Simulation summary

formula  method  remark  reaction energy at infinite separation of the adsorbed species [eV]
reaction CN* → C* + N* on N-terminated ε-TaN(10-11)  RPBE//rev-vdW-DF2  not checked against measurements  0.07